DFT results

monoclinic InGaZnO4 [P2/m, no. 10], Zn vacancy defect (VZn), ordered-cation model, N↑ − N↓ equivalent to 0 μB at q = 0 and 1 μB at q = -1, q = 0 not in its lowest-energy configuration but a metastable one by HSE06 + one-dimensional multiphonon theory (remark: one charge is never the lowest (negative U); may be a broken-symmetry spin state; the carrier changes its orbital on the way; from an extrapolated curve; near or past the s-wave limit, so it only shows fast capture; such values missed their lab check badly, and real capture can be far faster) -> direct multiphonon capture cross-section at 300 K (hole capture at charge -1) 6.8e-13 cm², direct multiphonon capture cross-section at 150 K (hole capture at charge -1) 1.5e-12 cm², direct multiphonon capture cross-section at 450 K (hole capture at charge -1) 4.1e-13 cm², direct multiphonon capture coefficient at 300 K (hole capture at charge -1) 5.5e-06 cm³/s, activation energy of the capture cross-section near 300 K (hole capture at charge -1) -0.03 eV